According to derived from AMSET without the carriers' screening of phonons (r2SCAN's bands fitted to HSE06's, with spin-orbit coupling), and from the phonons' Boltzmann equation (r2SCAN+rVV10), spinel In2MgS4 has a peak figure of merit with electrons at 600 K for the lattice scaled from 300 K of 0.148.
According to derived from AMSET without the carriers' screening of phonons (r2SCAN's bands fitted to HSE06's, with spin-orbit coupling), and from the phonons' Boltzmann equation (r2SCAN), triclinic ZnCu2GeTeS3 in P1, no. 1 (temperature: 300) has a peak figure of merit with electrons at 600 K for the lattice scaled from 300 K of 0.232.